DFT results

Formula, Space group, System, Functional, Remark, Result
Sr2MgIr4Ge3, P-4m2, "neutral Ge vacancy (5-fold site), 30-atom cell", GGA-PBEsol, -, DOS within ~0.4 eV of EF 0.421 states/eV per atom
tetragonal Al4IrSi2Y, P4/mmm, "zinc-on-aluminum substitution, on 1 of 16 sublattice sites", OFR2, -, DOS within ~0.4 eV of EF 0.302 states/eV per atom
monoclinic ordered Hf1.5Zr1.5PAs, Cm, -, HSE, -, DOS within ~0.4 eV of EF 0.370 states/eV per atom; ΔE_mix vs. Cmcm Hf3PAs and Cmcm Zr3PAs -1.314 meV atom⁻¹
rhombohedral Au3InSc4, R-3m, "neutral antisite scandium on the gold sublattice (8-fold site), periodic cell with 32 atoms", OFR2, -, DOS within ~0.4 eV of EF 0.924 states/eV per atom
cubic Al2RhRu, Fm-3m, "neutral antisite aluminum on the rhodium sublattice, periodic cell with 32 atoms", optB88-vdW, doubtful, DOS within ~0.4 eV of EF 0.241 states/eV per atom
RhCuAl2, Fm-3m, "Si substituting for Al, 1 in 16", HSE, -, DOS within ~0.4 eV of EF 0.298 states/eV per atom
orthorhombic NTi4, Cmmm, -, HSE12s, -, DOS within ~0.4 eV of EF 0.431 states/eV per atom
trigonal C5Nb2Si3, P3m1, "boron-on-carbon substitution (site 3 of 5), on 1 of 20 sublattice sites", HSEsol+SOC, -, DOS within ~0.4 eV of EF 0.250 states/eV per atom
Heusler Co2GaMn, -, "lead-on-gallium substitution, on 1 of 8 sublattice sites", GGA-PBEsol, -, DOS within ~0.4 eV of EF 0.689 states/eV per atom; spin polarization near the Fermi level 54.07 %; largest on-site spin moment 2.795 Bohr magnetons
LaRh2P2, P3221, "neutral La interstitial, 30-atom cell", HSE12, -, DOS within ~0.4 eV of EF 0.282 states/eV per atom
tetragonal Al3IrLa, I4mm, -, AM05+U, -, DOS within ~0.4 eV of EF 0.611 states/eV per atom
4Ha-niobium diselenide, -, -, r²SCAN+D3(BJ), -, DOS within ~0.4 eV of EF 0.709 states/eV per atom
tetragonal ordered TiMnRhGa0.5Al0.5, P-4m2, -, r²SCAN+rVV10, "doubtful: the run may have ended in a false, metastable or unconverged electronic or spin state", DOS within ~0.4 eV of EF 0.909 states/eV per atom; spin polarization near the Fermi level -31.08 %; largest on-site spin moment 2.987 Bohr magnetons
triclinic HfS2SeSnTe, P1, -, DFT-LDA, -, DOS within ~0.4 eV of EF 0.263 states/eV per atom
orthorhombic FeGe8Y4, Pmm2, "neutral germanium self-interstitial, periodic cell with 26 atoms", GGA-PBEsol, -, DOS within ~0.4 eV of EF 0.506 states/eV per atom; spin polarization near the Fermi level -7.07 %; total magnetization of the cell 1.218 Bohr magnetons; largest on-site spin moment 0.510 Bohr magnetons
orthorhombic lanthanum cuprate, -, -, WC, -, DOS within ~0.4 eV of EF 0.159 states/eV per atom
Si6GeSn5, Cm, "neutral Si vacancy (site 4 of 6), 36-atom cell", vdW-DF3-opt1, -, DOS within ~0.4 eV of EF 0.217 states/eV per atom
MAX-phase GaNTi2, -, "chromium-on-gallium substitution, on 1 of 8 sublattice sites", HSE12s, -, DOS within ~0.4 eV of EF 0.317 states/eV per atom; spin polarization near the Fermi level -2.58 %; total magnetization of the cell 3.163 Bohr magnetons; largest on-site spin moment 3.976 Bohr magnetons
CuRh2Se4, I41/amd, "Ti substituting for Rh, 1 in 8", GGA-PBEsol, -, DOS within ~0.4 eV of EF 0.382 states/eV per atom
BaNi3Ga2, P-1, -, HSEsol, -, DOS within ~0.4 eV of EF 0.440 states/eV per atom
trigonal C3Nb3TaW2, P3m1, "neutral antisite niobium on the tantalum sublattice, periodic cell with 36 atoms", HSE12, -, DOS within ~0.4 eV of EF 0.283 states/eV per atom
hexagonal In3Rh2Ti3, P-62m, "neutral antisite titanium on the indium sublattice, periodic cell with 24 atoms", vdW-DF-cx, -, DOS within ~0.4 eV of EF 0.856 states/eV per atom
rhombohedral Cr3Ge2Mo3, R32, -, HSE, -, DOS within ~0.4 eV of EF 0.481 states/eV per atom
tetragonal AuPd2Zr, I4/mmm, -, r²SCAN-L, -, DOS within ~0.4 eV of EF 0.353 states/eV per atom
trigonal ordered Zr0.25Ti0.75Sb0.5P0.5, P3m1, "neutral titanium-site vacancy (site 2 of 3), periodic cell with 32 atoms", MS-PBEl, -, DOS within ~0.4 eV of EF 0.522 states/eV per atom
Pt3In2, P63/mmc, "Co substituting for Pt, 1 in 24", r²SCAN, -, DOS within ~0.4 eV of EF 0.231 states/eV per atom; spin polarization near the Fermi level -5.92 %; total magnetization of the cell 2.038 Bohr magnetons; largest on-site spin moment 2.028 Bohr magnetons
cubic yttrium iridate (Y2Ir2O7), Fd-3m, "nitrogen-on-oxygen substitution (next to 2 Ir), on 1 of 28 sublattice sites", r²SCAN, -, DOS within ~0.4 eV of EF 0.371 states/eV per atom
trigonal Ga2LaSi2, P-3m1, "arsenic-on-silicon substitution, on 1 of 18 sublattice sites", HSE, -, DOS within ~0.4 eV of EF 0.311 states/eV per atom
Ca4PdAg, P4/mcc, -, AM05, -, DOS within ~0.4 eV of EF 0.676 states/eV per atom
rhombohedral Ba6Ga5N, R-3c, -, r²SCAN, -, DOS within ~0.4 eV of EF 0.453 states/eV per atom
triclinic Ba2O10Ru3, P-1, -, r²SCAN, -, DOS within ~0.4 eV of EF 0.569 states/eV per atom
tetragonal BaLa2Mn2O7, I4/mmm, -, vdW-DF-C09, -, DOS within ~0.4 eV of EF 0.171 states/eV per atom; spin polarization near the Fermi level 3.29 %; largest on-site spin moment 3.570 Bohr magnetons